## Ca2Bi2Se5 (space group P-3m1)
r²SCAN + spin-orbit coupling results
remark: The undoped crystal's own electrons and holes change the coefficient by 10 μV/K or more up to 10¹⁸ per cm³ at 600 K and up to 10¹⁹ at 900 K, and the second set's often at heavier doping and lower temperature too. Those values, of which some even have their sign reversed, hang on the gap, and on giving electrons and holes the same relaxation time. r2SCAN usually makes a gap too narrow. HSE06 gives these bands a gap of 0.72 eV
undoped conductivity σ along lattice vector a divided by scattering time τ at 300 K: 4.2e-05 ×10¹⁸ per Ω m s
undoped conductivity σ along lattice vector a divided by scattering time τ at 600 K: 0.019 ×10¹⁸ per Ω m s
undoped conductivity σ along lattice vector a divided by scattering time τ at 900 K: 0.18 ×10¹⁸ per Ω m s
conductivity-to-relaxation-time ratio (undoped, c direction, 300 K): 1.1e-05 ×10¹⁸ per Ω m s
conductivity-to-relaxation-time ratio (undoped, c direction, 600 K): 0.0032 ×10¹⁸ per Ω m s
conductivity-to-relaxation-time ratio (undoped, c direction, 900 K): 0.020 ×10¹⁸ per Ω m s

## Pb6S5 (space group C2/m)
r²SCAN+rVV10 results
remark: has imaginary modes; may be too low, without LO-TO splitting
phonon cut-off frequency ν_max: 253 cm^-1

## TiFeRhAl (space group F-43m), free carriers (electrons)
HSE06 + spin-orbit coupling results
900 K Seebeck coefficient when doped to 1e+18 carriers per cubic centimeter: -745 uV/K
900 K Seebeck coefficient when doped to 1e+19 carriers per cubic centimeter: -630 uV/K
900 K Seebeck coefficient when doped to 1e+20 carriers per cubic centimeter: -433 uV/K
900 K Seebeck coefficient when doped to 1e+21 carriers per cubic centimeter: -239 uV/K

## C2H2BrN3Zn (space group P21/c), holes
r²SCAN + spin-orbit coupling results
remark: The holes are so heavy that they may hop rather than move in bands, which the calculation assumes
300 K Seebeck coefficient when doped to 1e+18 carriers per cubic centimeter: 753 uV/K
300 K Seebeck coefficient when doped to 1e+19 carriers per cubic centimeter: 554 uV/K
300 K Seebeck coefficient when doped to 1e+20 carriers per cubic centimeter: 356 uV/K
300 K Seebeck coefficient when doped to 1e+21 carriers per cubic centimeter: 156 uV/K

## LiSi (space group I4_1/a)
HSE06 + spin-orbit coupling results
undoped conductivity σ along lattice vector a divided by scattering time τ at 300 K: 0.021 ×10¹⁸ per Ω m s
undoped conductivity σ along lattice vector a divided by scattering time τ at 600 K: 0.60 ×10¹⁸ per Ω m s
undoped conductivity σ along lattice vector a divided by scattering time τ at 900 K: 2.6 ×10¹⁸ per Ω m s
conductivity-to-relaxation-time ratio (undoped, c direction, 300 K): 0.016 ×10¹⁸ per Ω m s
conductivity-to-relaxation-time ratio (undoped, c direction, 600 K): 0.47 ×10¹⁸ per Ω m s
conductivity-to-relaxation-time ratio (undoped, c direction, 900 K): 2.3 ×10¹⁸ per Ω m s

## RbZnVF6 (space group Imma)
r²SCAN+U results
E_f: -3.01 eV per atom

## SrAg2SnS4 (space group I222), free carriers (electrons)
r²SCAN + spin-orbit coupling results
remark: The undoped crystal's own electrons and holes change the coefficient by 10 μV/K or more up to 10¹⁸ per cm³ at 900 K, and the second set's often at heavier doping and lower temperature too. Those values hang on the gap, and on giving electrons and holes the same relaxation time. r2SCAN usually makes a gap too narrow. HSE06 gives these bands a gap of 1.11 eV
(S²σ/τ)_max at T = 300 K: 2.4 ×10¹⁰ W/(m K² s)
(S²σ/τ)_max at T = 600 K: 6.3 ×10¹⁰ W/(m K² s)
(S²σ/τ)_max at T = 900 K: 10 ×10¹⁰ W/(m K² s)

## tetragonal NiZn
DFT-r2SCAN results
median phonon energy weighted by contribution to the resistivity at 77 K: 15 meV

## MoP2 (space group Cmc21)
DFT-r2SCAN results
ħω_p: 2.1 eV
root-mean-square Fermi velocity: 0.38 ×10⁶ m/s
N(EF) for both spins: 0.17 per eV per atom
electron-phonon coupling parameter λep: 0.18
electron–phonon transport coupling constant λtr: 0.17
median phonon energy weighted by α_tr²F(ω)/ω: 33 meV

## CsSbS2 (space group P21/c)
r²SCAN+rVV10 results
E_f: -0.89 eV per atom

## Zr3Ni4Sb2As2 (space group I-42m)
DFT-r2SCAN results
root mean square atomic displacement (Zr, ∥ c, 298 K): 0.066 angstrom
root-mean-square displacement of zirconium perpendicular to the c axis at 298 K: 0.064 angstrom
root mean square atomic displacement (Ni, ∥ c, 298 K): 0.074 angstrom
root-mean-square displacement of nickel perpendicular to the c axis at 298 K: 0.073 angstrom
root mean square atomic displacement (Sb, ∥ c, 298 K): 0.073 angstrom
root-mean-square displacement of antimony perpendicular to the c axis at 298 K: 0.061 angstrom

## ScS (space group P63/mmc)
DFT-r2SCAN results
energy of the highest-frequency phonon mode: 46 meV